Computed values

formula & space group & functional & remark & ΔH$_{mix}$ relative to Sc$_3$In$_2$Ga (P4/mmm) and Sc$_3$In$_2$Sn (P4/mmm) [meV atom⁻¹] \\
\hline
Sc$_6$In$_4$GaSn & I4/mmm & LDA & doubtful: it includes the strain energy of another functional's geometry & -0.014 \\